Computed values

| Formula | Symmetry | Functional | Formation energy [eV/atom] |
|---|---|---|---|
| Sr2Zn7 | No. 63 | DFT (r2SCAN) | -0.2 |